Simulation summary

crystal; space group; method; result
F6 Fe1 K1 Pd1; No. 149; r2SCAN+U; energy of formation -2.3 eV/atom
Ru1 Ta1 Zr2; No. 44; DFT (r2SCAN); volume 19 Å³/atom
Cl6 Cr1 Sr1 Tl2; No. 2; hybrid DFT (HSE06); theoretical band gap 3.1 eV
LaPTe; Pnma; hybrid DFT (HSE06); theoretical band gap 0.0 eV